DFT results

Within r²SCAN-D4//ωB97X-D3(BJ), gaseous TeO(OH) (name: hydroxooxotellurium) (remark: not checked against measurements) is found to have a vertical ionization potential of 8.77 eV, an adiabatic ionization energy (AIE) of 8.75 eV, an EA_v of 1.20 eV, an adiabatic electron affinity (AEA) of 1.52 eV and a negative-ion vertical detachment energy of 1.60 eV.
Within r²SCAN+rVV10, a single Mo adatom on a pseudomorphic W monolayer on Mo(110) (remark: the added element's arrangement is assumed) is found to have a nearest W neighbor distance in the transition-state geometry of the most favorable hop of 2.38 angstrom, a perpendicular height at the transition state for the most favourable hop, referenced to the clean surface's highest atom of 1.88 angstrom, a Bader charge at the transition state for the most favourable hop of -0.01 e and a magnitude of the Hirshfeld atomic spin population N↑ − N↓ of the adatom at the easiest hop's saddle point of 0.00 Bohr magnetons.
The copper–fluorine complex (Cu_Zn–F_O) in B4 ZnO (charge state 0) was studied in r²SCAN, where its ⟨q_Bader⟩ over 3 O atoms at 2.5 Å from the defect centre equals -1.24 e, its Bader charge of one Zn atom 2.6 Å from the defect center equals 1.29 e, its ⟨q_Bader⟩ over 2 Zn atoms at 2.8 Å from the defect centre equals 1.29 e, its ⟨q_Bader⟩ over 2 Zn atoms at 3.2 Å from the defect centre equals 1.27 e, its Bader charge of one O atom 3.4 Å from the defect center equals -1.27 e and its ⟨q_Bader⟩ over 2 Zn atoms at 3.8 Å from the defect centre equals 1.27 e.
an isolated neutral Mo–Cd atom pair (lowest electronic state found, interaction energy divided by the bare nuclear Coulomb repulsion) was studied in scalar-relativistic r²SCAN (remark: not checked against measurements), where its screening function of the repulsive pair potential at 1.4 Å equals 0.00212, its screening function of the repulsive pair potential at 1.5 Å equals 0.00156, its screening function of the repulsive pair potential at 1.6 Å equals 0.00114, its screening function of the repulsive pair potential at 1.8 Å equals 0.000611, its screening function of the repulsive pair potential at 2 Å equals 0.000299 and its screening function of the repulsive pair potential at 2.2 Å equals 0.000126.
Within r²SCAN+rVV10, a Cl atom (bonded to 2 Ru and Al of the surface; one of 3 alike) of reacted GeCl4 (split into ClGe (on Ru) and 3 × Cl (on Al and Ru)) on clean RuAl(110) slab (coverage = 1.00/nm2) (remark: other products may be lower) is found to have a shortest adsorbate–surface Cl–Ru distance of 2.42 angstrom, a maximum Cl–Ru bond distance to the substrate of 2.50 angstrom, a Cl–Al bond length to the surface of 2.44 angstrom and a height above the topmost non-hydrogen atom of the adsorbate-free surface of 1.9 angstrom.
gaseous NbI (name: niobium monoiodide) was studied in ωB97X-D3(BJ), where its Hirshfeld charge of the niobium atom equals 0.24 e, its Hirshfeld charge of the iodine atom equals -0.24 e, its integrated spin density on the Nb atom (Hirshfeld partitioning) equals 3.90 and its integrated spin density on the I atom (Hirshfeld partitioning) equals 0.10.
Within PBE0-D3(BJ)//ωB97X-D3(BJ), the electron-induced fragmentation of a free As(SiH₃) molecule into a singly charged arsenic cation, neutral SiH₃ and 2 outgoing electrons (remark: not checked against measurements; an atom's spin-orbit lowering may be too small) is found to have a thermochemical threshold at 0 K of 12.29 eV.
Within ωB97M-V//ωB97X-D3(BJ), the reaction CF₃CH₂CH₃(g) + e⁻ → CH₃CHCF₃⁺(g) + H(g) + 2e⁻ (parent molecule: 1,1,1-trifluoropropane) is found to have a thermochemical threshold at 0 K of 13.03 eV.